DFT results

Q: What does DFT-r2SCAN give for bcc Mo symmetric tilt Σ9 (221)/[1-10] GB with Ta solute (replacing the least crowded molybdenum atom, one solute atom for every 0.89 nm²) (remark: this method missed its lab check)?
A: The segregation energy from a substitutional site in bulk Mo (negative if bound) is -0.37 eV.